First-principles data

Calculations on LiAlAs2O7 [C2, monoclinic] (T/K = 300) with r2SCAN yield a phononic part of the thermal conductivity of 5.1 W m⁻¹ K⁻¹, an isotopically pure κph of 5.1 W m⁻¹ K⁻¹, a phonon thermal conductivity κph in grains of size 100 nm of 3.9 W m⁻¹ K⁻¹, a lattice thermal diffusivity (D_lat) of 1.9 mm²/s, a volumetric heat capacity at constant volume of 2.65 MJ/(m³ K) and a mode-heat-capacity-weighted average anharmonic linewidth as a percentage of frequency of 2.7.